Calculated properties

## InGaZnO4 (amorphous), O atom (bonded to 3 In and 1 Zn; 2.76 Å from the defect) at an O vacancy holding two H (charge 0; as two H on metals; the missing O was bonded to 3 In and 1 Zn; nearest metals In at 2.1 Å, In at 2.3 Å, Zn at 2.3 Å, In at 2.4 Å and Zn at 2.9 Å)
LAK on r2SCAN geometries results
remark: such values missed their lab check; a learned potential made the glass; includes a lasting rearrangement of the glass
quadrupole coupling C_Q of ¹⁷O: 1.50 MHz